Computed values

Task: estimate the HSE06 hybrid DFT result for TlPN2 (I-42d).
Answer: calculated direct band gap 2.54 eV and calculated SOC-corrected band gap 1.75 eV

Task: estimate the HSE06 hybrid DFT result for Tl₂SeO₃ (P321).
Answer: calculated direct band gap 3.44 eV

Q: What does r2SCAN meta-GGA give for ScHO (R3̄m)?
A: The calculated direct band gap is 3.10 eV.

Q: What does HSE06 hybrid DFT give for K2PtH6 (Fm-3m)?
A: The calculated direct band gap is 5.17 eV.

Task: estimate the HSE06 hybrid DFT result for 3C-GaP.
Answer: calculated direct band gap 2.72 eV, ρ_calc 4.09 g/cm3 and energy above the lowest-energy combination of other phases -453 meV/atom
Experiment gives it a smallest direct gap of 2.74 eV and a density of 4.13 g/cm³ (zincblende, 300 K).

Task: estimate the HSE06 hybrid DFT result for Bi₂CdHfO₆ (Pc).
Answer: calculated direct band gap 4.30 eV, ρ_calc 9.17 g/cm3 and energy above the lowest-energy combination of other phases 49 meV/atom

Task: estimate the HSE06 hybrid DFT result for Rb₂AgNbTe₄ (Fddd).
Answer: calculated direct band gap 1.91 eV and calculated SOC-corrected band gap 1.73 eV

Q: What does HSE06 hybrid DFT give for MgTlAs (F4̄3m)?
A: The calculated direct band gap is 0.84 eV.

Q: What does HSE06 hybrid DFT give for CsCo₂NbSe₆ (C2)?
A: The calculated direct band gap is 1.11 eV.

Q: What does HSE06 hybrid DFT give for YBiO₂Cl₂ (P4/nmm)?
A: The calculated direct band gap is 4.62 eV.

Q: What does HSE06 hybrid DFT give for Sn₃Mo₄Te₈Cl₆ (P312)?
A: The calculated direct band gap is 1.46 eV.

Task: estimate the HSE06 hybrid DFT result for β-AuSe.
Answer: calculated direct band gap 1.33 eV

Q: What does HSE06+D3 give for (C4H5O2N3)(NH3) (P1)?
A: The calculated direct band gap is 3.75 eV, the ρ_calc is 1.48 g/cm3 and the energy above the lowest-energy combination of other phases is 99 meV/atom.

Task: estimate the HSE06 hybrid DFT result for NaLiPb₂Te₃ (R3m).
Answer: calculated direct band gap 1.90 eV

Task: estimate the HSE06 hybrid DFT result for GaIBr₂Cl₂ (P2/c).
Answer: calculated direct band gap 2.91 eV

Task: estimate the HSE06 hybrid DFT result for BaCu2S2 (Pnma).
Answer: calculated direct band gap 2.03 eV
When it is measured, the band gap is 2.3 eV (α).